Task: estimate the r2SCAN+D3(BJ)-ATM result for the point defect Si_P in tetragonal copper selenophosphate (#121) (1/4 substitution).
Answer: energy of substitution -1.3 eV

Q: What does PBEsol give for the neutral point defect V_Al (site 1 of 3) in monoclinic Al3In2P5 (#8) (30-atom supercell, referenced to the pure elements)?
A: The formation energy is 3.6 eV.

Q: What does HSE06 give for cubic CoNb3C4 (#221)?
A: The E_form is -0.3 eV atom⁻¹.

Q: What does LDA give for ScSn2Ge (Cmcm) (remark: doubtful: it includes the strain energy of another functional's geometry)?
A: The alloy formation enthalpy from the P63/mmc parent compounds ScGe3 and ScSn3 is 9.869 meV/atom.